Computed values

NbRbCsI6 (C2, monoclinic); r²SCAN+rVV10; hole eff. mass (b direction): 3.2 m_e; hole effective mass perpendicular to the bc plane: 6.4 m_e